Task: estimate the DFT (r2SCAN) result for trigonal Bi<sub>4</sub>GeTe<sub>7</sub> in P-3m1.
Answer: mean atomic volume 34.8 A^3/atom

Task: estimate the DFT (r2SCAN) result for LiNi7O8 in P-1.
Answer: mean atomic volume 8.8 A^3/atom

Task: estimate the Boltzmann equation in PET-MAD, on a structure that the potential relaxed and DFT didn't result for tetragonal BeZnGeS<sub>4</sub> in I-4 (temperature: 300, grain: 20).
Answer: MLIP-BTE fraction of phonon thermal conductivity arising from intermode tunneling at 300 K 1.00 %, four-phonon scattering fraction for heat-carrying phonons at 300 K (BTE, MLIP) 5.0 %, κ-weighted median phonon MFP (MLIP, BTE, 300 K) 135.1 nm, BTE-calculated a-axis lattice thermal conductivity κ<sub>L</sub> at T = 300 K using a machine learning potential (MLP) 14.77 W/mK, lattice thermal conductivity along the b axis at 300 K from the Boltzmann transport equation with a machine-learning potential 14.77 W/mK and κ<sub>ph</sub> ∥ c (300 K, BTE, ML potential) 14.27 W/mK

Task: estimate the DFT (r2SCAN) result for rhombohedral TaInCl<sub>3</sub> in R3.
Answer: mean atomic volume 27.2 A^3/atom

Q: What does Boltzmann equation in r²SCAN+rVV10 give for Y2O2Se in P-3m1 (temperature: 300)?
A: The r²SCAN+rVV10 κ<sub>l</sub>,avg at T = 300 K is 16.6 W/mK, the lowest directional κ<sub>L</sub> at 300 K (r2SCAN, phonon BTE) is 15.14 W/mK, the lattice thermal conductivity anisotropy ratio κ<sub>max</sub>/κ<sub>min</sub> at 300 K (BTE, r2SCAN) is 1.14, the average frequency-normalised phonon linewidth at 300 K (Boltzmann transport, r2SCAN) is 1.05 % and the coherence fraction κ<sub>C</sub>/(κ<sub>P</sub> + κ<sub>C</sub>) at 300 K from r2SCAN BTE calculations is 0.75 %.

Task: estimate the Boltzmann equation in r²SCAN+rVV10 result for tetragonal Be<sub>2</sub>SiS<sub>4</sub> in P-42m (temperature: 300).
Answer: average lattice thermal conductivity at 300 K from the Boltzmann transport equation with r2SCAN 16.69 W/mK, lowest directional κ<sub>L</sub> at 300 K (r2SCAN+vdW) 14.55 W/mK, maximum-to-minimum directional phonon thermal conductivity ratio at 300 K from vdW-corrected r²SCAN 1.2, r2SCAN+vdW average phonon linewidth-to-frequency ratio at 300 K 0.5 % and coherence fraction κ<sub>C</sub>/(κ<sub>P</sub> + κ<sub>C</sub>) at 300 K from r2SCAN BTE calculations 1.52 %

Q: What does r²SCAN with the gap of HSE06, with independent particles give for cubic AuSr<sub>2</sub>Sb in Fm-3m?
A: The film extinction coefficient at 365 nm is 2.29 and the film refractive index at 365 nm is 1.69.

Task: estimate the r²SCAN+U result for rhombohedral GeVO<sub>3</sub> in R-3.
Answer: mean atomic volume 10.1 A^3/atom

Task: estimate the r²SCAN+U result for monoclinic V<sub>2</sub>TiO<sub>7</sub> in C2 (remark: without LO-TO splitting).
Answer: ω<sub>max</sub>(Γ) 1027 cm-1

Q: What does DFT (r2SCAN) give for orthorhombic CuPSe in Pnma?
A: The mean atomic volume is 19.3 A^3/atom.

Task: estimate the r²SCAN+rVV10 result for triclinic YPSe<sub>4</sub> in P-1.
Answer: shear modulus G 11 GPa and E-modulus 29 GPa

Task: estimate the DFT (r2SCAN) result for orthorhombic PtNiCo in Cmcm.
Answer: magnetic moment per atom 1.05 μB per atom